Computed values

We ran B2GP-PLYP-D3(BJ)//ωB97X-D3(BJ) on gaseous PtCpMe3 (name: (cyclopentadienyl)trimethylplatinum) (remark: not checked against measurements) and found that its vertical IE is 7.96 eV, its IE_ad is 7.63 eV, its adiabatic electron affinity (AEA) for forming the rearranged anion is 0.17 eV and its vertical photodetachment energy of the anion in its rearranged form is 2.64 eV.